First-principles data

compound, symmetry, case, method, remark, result, experiment
MgCu₂SiSeSTe₂, Cm, -, HSE12+SOC, -, hole mass (harmonic mean over directions) 0.365 m_e; shear modulus (Hill average) 24.62 GPa; Young's modulus (Hill average) 64.40 GPa; highest zone-centre vibration of the computed cell 457.8 cm⁻¹; energy of mixing from Cu2MgSiSe2Te2 and Cu2MgSiS2Te2 in the Fmm2 structure -0.787 meV/atom; Poisson's ratio (Hill average) 0.308, -
Ni4NbWAl6, C2/m, on the lattice of Ti4NbWAl6, PET-OMat-S (machine-learned potential), -, lowest optical phonon at the zone centre (negative if imaginary) -44.96 cm⁻¹, -
Al₆InSb₃As₄, C2/m, at 4 GPa, vdW-DF-cx, -, calculated band gap 0.00 eV, -
zinc-blende ZnS, F-43m, +2% biaxial strain in the (110) plane, GW (G0W0 from HSE06), -, calculated band gap 3.64 eV, "unstrained ZnS (zincblende, F-43m): band gap 3.7 eV (300 K)"
TiNi, P2₁/m, sheared by +3.6% between the [100] and [010] axes, AM05, -, density of states within about 0.2 eV of the Fermi level 0.764 states/eV per atom; mean Fermi velocity 1.919 10⁵ m/s; energy relative to the unstrained cell 4.958 meV/atom; shear stress 3.303 GPa, -
Ga₂In₂Co₂Fe, Fmmm, -, PBEsol+SOC, "doubtful: the run may have ended in a false, metastable or unconverged electronic or spin state", magnetic moment 0.13 μB per atom, -
Cd2GaPN4, Pmn21, -, DFT-PBEsol, -, electron effective mass 0.22 electron masses, -
ZnSi₃, P-6m2, -, HISS, -, calculated band gap 0.00 eV, -
RhFe₃, Pm-3m, -, DFT-PBEsol, not the ground state, density of states within about 0.2 eV of the Fermi level 1.587 states/eV per atom; mean Fermi velocity 3.164 10⁵ m/s; spin polarisation near the Fermi level 12.78 %; largest spin moment on one atom 1.061 μB, -
Nb2V4N3, C2, -, DFT-PBEsol, without LO-TO splitting, highest zone-center phonon 719 cm⁻¹, -
Ca₄PAsBr₂, P2/m, -, DFT-PBEsol, -, formation energy -1.63 eV per atom, -
AuCuLu₁₀, I4/mmm, "+2.4% strain along [001], no Poisson relaxation", DFT (r2SCAN), without LO-TO splitting, highest zone-center phonon 116 cm⁻¹, -
Os₂Ca₂SiGeC, Cm, -, DFT-PBEsol, -, bulk modulus 104 GPa, -
HfVC, Fmmm, -, DFT-PBEsol, -, volume 11.9 Å³ per atom, -
CuTi₅, Cmmm, -, rev-vdW-DF2, doubtful: it includes the strain energy of another functional's geometry, formation energy 0.02 eV per atom, -
Sc3Co2Ga, P4/mmm, -2.4% uniaxial strain along [001], PET-OMat-S (machine-learned potential), without LO-TO splitting, highest zone-center phonon 299 cm⁻¹, -
BeCuAgGeSe4, I-4, -, hybrid DFT (HSE06), -, volume 21.8 Å³ per atom, -
Al₂CO, I-42d, -, DFT (r2SCAN), -, lattice constant a 4.409 Å; lattice constant c 9.173 Å; density 3.054 g/cm³; mean distance to the nearest neighbour 1.922 Å, "Al2CO (wurtzite type, P63mc): density 3.09 g/cm³ (X-ray density, x-ray diffraction)"
TaP₂, P-1, -, DFT (LDA), -, volume 15.3 Å³ per atom, -
Lu₂BaSe₃, P-3m1, -, DFT-PBEsol, -, density of states within about 0.2 eV of the Fermi level 0.416 states/eV per atom; shear modulus (Hill average) 35.74 GPa; Young's modulus (Hill average) 91.32 GPa; elastic constant C11 111.5 GPa; elastic constant C12 31.40 GPa; elastic constant C13 58.37 GPa, -
ordered Ga₀.₅Al₀.₅N, Cm, -, HISS, -, volume 10.7 Å³ per atom, -
MoWSi4, Cmmm, -, hybrid DFT (HSE06), -, density of states within about 0.2 eV of the Fermi level 0.052 states/eV per atom; shear modulus (Hill average) 208.9 GPa; Young's modulus (Hill average) 483.6 GPa; Poisson's ratio (Hill average) 0.157; longitudinal speed of sound in a polycrystal 7.935 km/s; transverse speed of sound in a polycrystal 5.061 km/s, -
Au₅Pt₃, R-3m, -, HISS, doubtful, density of states within about 0.2 eV of the Fermi level 0.303 states/eV per atom, -
Zn₄TaTi, P4/mmm, -, OFR2, -, volume 14.7 Å³ per atom, -